Simulation summary

Ta4Rh5, (100)-oriented film, film thickness ~8 Å, {110}-oriented with respect to the parent cubic axes, Co in place of the outermost Rh by DFT (PBEsol) -> average DOS within approximately ±0.2 eV of the Fermi level 0.937 states/eV per atom, spin polarization near the Fermi level 0.39 %
Ba3Ti2PbO9 (P-3m1), N replacing O (NO) (next to 2 Ti), 1/18 substitution by PBEsol0 (remark: doubtful: the run may have ended in a false, metastable or unconverged electronic or spin state) -> calculated widest gap in the density of states around EF 1.250 eV, calculated occupied-unoccupied gap 0.000 eV
2H-NbTe2, neutral Te on the Nb site (TeNb), supercell of 24 atoms, under tellurium-rich conditions by vdW-DF-cx (remark: doubtful: it includes the strain energy of another functional's geometry) -> E_form 1.2 eV
MgAg2In (Fm-3m), (110)-oriented surface, d_slab = 9.4 Å by MS-B86bl -> average DOS within approximately ±0.2 eV of the Fermi level 0.282 states/eV per atom
SnGe13 (Imm2), neutral missing Ge atom (VGe) (site 1 of 7), supercell of 28 atoms, under germanium-rich conditions by hybrid DFT (HSE06) (remark: doubtful: it includes the strain energy of another functional's geometry) -> E_form 2.2 eV
ordered Cd0.5Hg0.5S (I-42d), neutral missing S atom (VS), 32-atom cell, chemical potentials of the pure elements by hybrid DFT (HSE06) (remark: doubtful: it includes the strain energy of another functional's geometry) -> E_form 1.9 eV
Fe (Fm-3m), (001)-oriented surface, d_slab = 3.4 Å by DFT (PBEsol) (remark: doubtful) -> magnetization M 2.7 μB/atom
AuCu2 (P63/mmc), neutral C interstitial, 36-atom cell, Cu-rich by hybrid DFT (HSE06) (remark: doubtful: it includes the strain energy of another functional's geometry) -> E_form 3.8 eV